Calculated properties

fluorinated α-Al2O3(0001), with 10.2 F per nm², reaction AlBr* + F* + HBr(g) → AlBr2* + HF(g) at a top Al atom (originally bonded to 3 F and 3 O), in a rebuilt form of the surface, 1.37 nm² cell by HSE06-D3(BJ)//r²SCAN+rVV10 (remark: not checked against measurements; the surface has many rebuilt forms, and lower ones may exist) => reaction energy of ligand uptake 0.26 eV
gaseous C3F3, name: trifluoropropargyl radical by binary-encounter-Bethe (BEB) theory on G0W0 levels//ωB97X-D3(BJ) (remark: not checked against measurements) => total electron-impact ionization cross section at 70 eV 8.17 Å², total electron-impact ionization cross section at 100 eV 8.53 Å², total electron-impact ionization cross section at 200 eV 7.54 Å², total electron-impact ionization cross section at 500 eV 4.85 Å², total electron-impact ionization cross section at 1000 eV 3.05 Å²